DFT results

Task: estimate the rev-vdW-DF2 result for the band of the Al-O stretch of O bonded to Al, C and Ru (one mode per cell) at the reacting site after the step AlMe2(OiPr) → AlMe(OiPr)* + Me* on bare ruthenium (0001) substrate (slab model with a cell area of 1.0 nm²) (remark: the product may have lower forms).
Answer: mean internuclear distance r of the bonds taking part in the stretch 1.821 Å

Q: What does HSE06 on r²SCAN geometries give for a Ga atom (bonded to 4 O; to 5 O without the defect; 3.09 Å from the defect) at interstitial H (charge -1; as a hydroxyl; nearest metals In at 2.5 Å, In at 2.6 Å, In at 2.7 Å, In at 2.7 Å and In at 3.0 Å) in amorphous In-Ga-Zn oxide (In:Ga:Zn = 10:1:1) (remark: such values missed their lab check; a learned potential made the glass; it may ionize in a larger cell; metals trap two of the electrons, and in HSE06 such forms are almost never as stable as charge +1; includes a lasting rearrangement of the glass)?
A: The ⁷¹Ga quadrupole coupling constant (C_Q) is 13.8 MHz.